First-principles data

Calculations on Zn segregated to the Σ3(110) twist grain boundary of bcc Mo (0.84 nm² per solute atom) with DFT-r2SCAN (remark: not checked against measurements) yield a free-surface segregation energy, ΔE_seg^FS, relative to substitutional solute in bulk Mo, for the lowest-energy site on either fracture surface (negative = segregation favored) of -1.02 eV.